Computed values

r2SCAN on HSE06 geometries gives C on O's site next to Sr on Hf's site in monoclinic HfO2 [P21/c] (charge -1, spin 1/2, on the O site with 3 Hf at a mean 2.08 Å, about C1 symmetry, nucleus: Sr with 6 O at 2.27 to 2.48 Å, part of the defect, 2.86 Å from the atom with the most spin) (remark: the isotropic part lacks core polarization) an isotropic hyperfine interaction constant A_iso for ⁸⁷Sr of 2.85 MHz and a ⁸⁷Sr anisotropic hyperfine coupling b (A∥ = a + 2b) of -0.33 MHz.